Calculated properties

Formula  Space group  System  experimental value  Method  Remark  Result
wurtzite SiC  -  neutral vacant carbon site, supercell size: 36 atoms, chemical potential limit: Si-rich  -  r²SCAN  doubtful: it includes the strain energy of another functional's geometry  defect formation energy 4.68 eV
TaMoCo3Ni3  Amm2  neutral Co-on-Mo antisite, 32-atom cell, from the pure elements  -  PBEsol  -  defect formation energy 1.11 eV
Cd5S2Se2Te  I-4m2  (100) surface, 8.6 Å film  -  MACE-MPA-0 (machine-learned potential)  -  surface energy per unit area 0.25 J/m²
InGa3Al4  Pm  -  -  PET-OMat-S (machine-learned potential)  -  volume per atom 19.0 Å³ per atom
BN  P-6m2  ultrathin sheet, 1-layer  BN (cubic, F-43m): electron affinity = -0.3 eV  LDA  -  E_vac − E_CBM 1.62 eV
TiSi2O6  C222  neutral vacant silicon site, pure-element reservoirs, 36-atom supercell  -  SevenNet-0 (machine-learned potential)  -  defect formation energy 13.42 eV
LaAuGe  P63mc  aluminum on the germanium site, dopant: Al, 12.5%  -  r²SCAN  -  electronic density of states near the Fermi level (within about 0.4 eV) 0.281 states/eV per atom
Ba3SrNb2O9  P-3m1  -  -  PW91  -  formation energy -3.03 eV/atom
ordered W0.5Mo0.5N  P3m1  -  -  WC  doubtful: it includes the strain energy of another functional's geometry  formation energy -0.49 eV/atom
InScO3  P63/mmc  (10-10) slab, film 9.0 angstroms in thickness  -  LDA  doubtful: it includes the strain energy of another functional's geometry  surface energy per unit area 1.36 J/m²
rock-salt ZnO  Fm-3m  (0 0 1) slab, film 10.7 angstroms in thickness  -  PW91  doubtful: it includes the strain energy of another functional's geometry  surface energy per unit area 0.53 J/m²
ZrOs2  P63/mmc  -  band gap = 0 eV (C14, a metal, no gap)  r²SCAN  -  calculated energy band gap 0.00 eV
In5Al2GaTe8  C2  -  -  PET-OMat-S (machine-learned potential)  -  Debye temperature (elastic) 152.7 K
TiRuNiGa  P4mm  (110) surface, 6.5 Å film  -  PBE  -  vacuum work function 4.57 eV
RuO2  P42/mnm  neutral O vacancy, 24-atom cell, O-rich  -  PBEsol  -  defect formation energy 3.95 eV
CsKSBr3I3  R3m  -  -  PBEsol  -  formation energy -0.90 eV/atom